DFT results

According to PBEsol on rescaled r2SCAN geometries, a freestanding (001) thin film (t = 0.56 nm) of orthorhombic nickel monosilicide in #62 (8 atomic layers, both faces Si-terminated and cut 0.59 Å above the next Ni layer, 300 K, current along [010]) (remark: not checked against measurements; a slightly lower magnetic state may exist) has a ballistic conductance per width (Fermi level shifted by -0.2 eV) of 4.92 G₀/nm, a ballistic conductance per width (Fermi level shifted by -0.1 eV) of 6.60 G₀/nm, a ballistic conductance per width (Fermi level shifted by +0.1 eV) of 6.50 G₀/nm and a ballistic conductance per width (Fermi level shifted by +0.2 eV) of 6.22 G₀/nm.
At the RPBE on rescaled r2SCAN geometries level, a freestanding (100) thin film (t = 0.76 nm) of cubic metallic rhodium in #225 (4 atomic layers, with 6.9 N atoms/nm² adsorbed in an ordered layer on the top face, 300 K, current along [011]) (remark: not checked against measurements) shows a ballistic conductance per width of 12.4 G₀/nm, a ballistic conductance per cross-sectional area of 1.24 ×10¹⁵ S/m², a ratio to the bulk's ballistic conductance per area of 0.549 and a ratio to the bulk's conductivity (at the same constant relaxation time) of 0.337.
According to PBEsol on rescaled r2SCAN geometries, a freestanding (100) thin film (t = 0.72 nm) of cubic copper in #225 (4 atomic layers, with 7.8 H atoms/nm² adsorbed in an ordered layer on the top face, 300 K, current along [001]) (remark: not checked against measurements) has a ballistic conductance per width (Fermi level shifted by -0.2 eV) of 7.09 G₀/nm, a ballistic conductance per width (Fermi level shifted by -0.1 eV) of 5.83 G₀/nm, a ballistic conductance per width (Fermi level shifted by +0.1 eV) of 6.39 G₀/nm and a ballistic conductance per width (Fermi level shifted by +0.2 eV) of 6.11 G₀/nm.
At the r2SCAN level, a freestanding (110) thin film (t = 4.02 nm) of cubic IrAl in #221 (19 atomic layers, 300 K, current along [001]) (remark: not checked against measurements) shows a ballistic conductance per width (Fermi level shifted by -0.2 eV) of 20.8 G₀/nm, a ballistic conductance per width (Fermi level shifted by -0.1 eV) of 20.8 G₀/nm, a ballistic conductance per width (Fermi level shifted by +0.1 eV) of 20.3 G₀/nm and a ballistic conductance per width (Fermi level shifted by +0.2 eV) of 22.4 G₀/nm.